Simulation summary

crystal  space group  functional  formation enthalpy [eV/atom]
AgInS2 (silver indium disulfide)  R3m, rhombohedral  r²SCAN  -0.52